Computed values

r2SCAN meta-GGA gives NiPtS2 (Pmna) (temperature: 300) a κph ∥ c (300 K, BTE, r2SCAN) of 40.28 W/(m K).
HSE06 hybrid DFT gives Cs2SiTe3 (C2/m) a calculated smallest direct gap of 1.95 eV.
HSE06 hybrid DFT predicts that Mg2Si5O12 (P2/c) has a calculated bandgap of 6.87 eV.
r²SCAN+rVV10 predicts that Zn2Ga2Te3 (I41/amd) has a V/N of 28.0 Å³ per atom.